First-principles data

## CoCuAl3 (No. 156)
PBEsol results
volume: 13.8 Å³ per atom